First-principles data

DFT (PBEsol) predicts that Ga3BP3Sb in Amm2 (remark: without LO-TO splitting) has a highest phonon wavenumber at q = 0 (without LO–TO splitting) of 505 cm⁻¹.